[r2SCAN+rVV10 on rescaled rev-vdW-DF2 geometries] C diffusing outward at the Ru(0001) surface, areal density 1.7 C atoms/nm², from the strongest binding site no more than 2.15 Å below the surface to the strongest one on it: overall barrier (without zero-point energy) = 0.36 eV
[r2SCAN+rVV10//rev-vdW-DF2] the reaction Ni(iPr-amd)2* + H* → Ni(iPr-amd)* + HiPr-amd* on Al/Ni-terminated NiAl(110), HiPr-amd: N,N'-diisopropylacetamidine, iPr-amd: N,N'-diisopropylacetamidinate (remark: this method puts whole depositions too far uphill): reaction energy (each species adsorbed separately) = -0.97 eV
[scalar-relativistic Hartree-Fock] isolated H⁰–Ar⁰ atom pair, lowest electronic state found, relative to the separated-atom limit (remark: not checked against measurements): interaction energy (0.25 Å apart) = 314.4 eV, interaction energy (0.3 Å apart) = 225.4 eV, interaction energy (0.35 Å apart) = 166.1 eV, interaction energy (0.4 Å apart) = 123.8 eV, interaction energy (0.45 Å apart) = 92.91 eV, interaction energy (0.5 Å apart) = 70.05 eV
[r2SCAN on rescaled RPBE geometries] Co (Fm-3m), O bound to a monovacancy, FM order, CN(O–Co) = 5 (remark: not checked against measurements; this functional tends to overestimate metals' moments): binding energy of interstitial O to the vacancy (positive if they attract, without zero-point energy) = 1.07 eV, binding energy of interstitial O to the vacancy (positive if they attract, with zero-point energy from RPBE) = 1.08 eV